First-principles data

r2SCAN with HSE06 band edges gives Si substituting for vanadium in scheelite-type O4ScV a number of unpaired electrons per defect of charge +1 of 0.00, a number of unpaired electrons per defect of charge 0 of 1 and a number of unpaired electrons per defect of charge -1 of 0.00.
r2SCAN with HSE06 band edges predicts that W on Ta's site in LiTaO3 (space group Pnma) has a number of unpaired electrons per defect of charge +1 of 0.00, a number of unpaired electrons per defect of charge 0 of 1 and a number of unpaired electrons per defect of charge -1 of 2.
r2SCAN with HSE06 band edges gives the Sr vacancy in delta′-O3SiSr (Wyckoff 4e, x = 0.22, y = 0.1, z = 0.13) (remark: further charges may be stable) a number of unpaired electrons per defect of charge +2 of 0.00, a number of unpaired electrons per defect of charge +1 of 1, a number of unpaired electrons per defect of charge -1 of 1 and a number of unpaired electrons per defect of charge -2 of 0.00.
r2SCAN with HSE06 band edges gives interstitial Hg in HgCdO2 (space group C2/m) (remark: further charges may be stable; The perfect crystal gains by a distortion that a defect or a carrier set off in another calculation, so it is probably unstable at 0 K, and these numbers are for the undistorted form) a number of unpaired electrons per defect of charge +2 of 0.00, a number of unpaired electrons per defect of charge +1 of 1 and a number of unpaired electrons per defect of charge 0 of 0.00.
r2SCAN with HSE06 band edges gives Co substituting for Si in orthorhombic CN4Si2 (space group #41) (remark: further charges may be stable) a number of unpaired electrons per defect of charge +1 of 0.00, a number of unpaired electrons per defect of charge 0 of 5, a number of unpaired electrons per defect of charge -1 of 4 and a number of unpaired electrons per defect of charge -2 of 3.
r2SCAN with HSE06 band edges predicts that Mg substituting for Ga in orthorhombic Ga2InN3 (space group #36) (remark: further charges may be stable) has a number of unpaired electrons per defect of charge 0 of 1 and a number of unpaired electrons per defect of charge -1 of 0.00.
r2SCAN with HSE06 band edges gives the Ge vacancy in tetragonal AgGaGeS4 (space group #82) a number of unpaired electrons per defect of charge +2 of 0.00, a number of unpaired electrons per defect of charge 0 of 0.00, a number of unpaired electrons per defect of charge -2 of 0.00, a number of unpaired electrons per defect of charge -3 of 1 and a number of unpaired electrons per defect of charge -4 of 0.00.
r2SCAN+rVV10 with HSE06 band edges predicts that O substituting for Te in wurtzite TeZn (space group #186) has a number of unpaired electrons per defect of charge 0 of 0.00, a number of unpaired electrons per defect of charge -1 of 1 and a number of unpaired electrons per defect of charge -2 of 0.00.
r2SCAN with HSE06 band edges gives C on N's site in BeGeN2 (space group Pna21) (site 4a at 0.09 0.63 0.39) a number of unpaired electrons per defect of charge +1 of 0.00, a number of unpaired electrons per defect of charge 0 of 1 and a number of unpaired electrons per defect of charge -1 of 0.00.
r2SCAN with HSE06 band edges gives the Mg vacancy in double perovskite Ca2MgO6W (remark: further charges may be stable) a number of unpaired electrons per defect of charge +4 of 0.00, a number of unpaired electrons per defect of charge +2 of 0.00, a number of unpaired electrons per defect of charge -1 of 1 and a number of unpaired electrons per defect of charge -2 of 0.00.
r2SCAN with HSE06 band edges predicts that In vacancy in Ag2InGaS4 (space group I-4) (remark: further charges may be stable) has a number of unpaired electrons per defect of charge +3 of 0.00, a number of unpaired electrons per defect of charge +2 of 1, a number of unpaired electrons per defect of charge +1 of 0.00, a number of unpaired electrons per defect of charge -1 of 2, a number of unpaired electrons per defect of charge -2 of 1 and a number of unpaired electrons per defect of charge -3 of 0.00.
r2SCAN with HSE06 band edges predicts that Sb vacancy in Nb2Ir2GaSb (space group I-42d) has a number of unpaired electrons per defect of charge +1 of 0.00 and a number of unpaired electrons per defect of charge 0 of 1.
r2SCAN with HSE06 band edges predicts that the Ag vacancy in orthorhombic AgAsO4Sr (space group #63) (remark: further charges may be stable) has a number of unpaired electrons per defect of charge 0 of 1 and a number of unpaired electrons per defect of charge -1 of 0.00.
r2SCAN with HSE06 band edges predicts that Nb substituting for Zr in rhombohedral Cu4S16Zr7 (space group #160) (9b site (0.16, 0.84, 0.39)) has a number of unpaired electrons per defect of charge +1 of 0.00 and a number of unpaired electrons per defect of charge 0 of 1.
r2SCAN with HSE06 band edges predicts that Pt on Zr's site in monoclinic ZrO2 (space group P21/c) has a number of unpaired electrons per defect of charge +2 of 0.00, a number of unpaired electrons per defect of charge +1 of 1, a number of unpaired electrons per defect of charge 0 of 0.00, a number of unpaired electrons per defect of charge -2 of 0.00 and a number of unpaired electrons per defect of charge -4 of 0.00.
r2SCAN+rVV10 with HSE06 band edges gives a Te antisite on the Zn site in cubic ordered Cd0.875Zn0.125Te (space group #216) a number of unpaired electrons per defect of charge +2 of 0.00, a number of unpaired electrons per defect of charge +1 of 1, a number of unpaired electrons per defect of charge 0 of 0.00, a number of unpaired electrons per defect of charge -1 of 1 and a number of unpaired electrons per defect of charge -2 of 0.00.